Calculated properties

According to PBE+D3(BJ), ordered W0.5Mo0.5S1.5Se0.5 (space group Cm) (+2.25% shear strain between [001] and [010]) (remark: without LO-TO splitting) has a highest zone-center phonon frequency of 438 cm⁻¹.
According to PET-MAD-S 1.6 (machine-learned potential), MoSiC2 (space group P3m1) (+3% biaxial strain in the (10-10) plane, other dimensions held) (remark: without LO-TO splitting) has a highest zone-center phonon frequency of 734 cm⁻¹.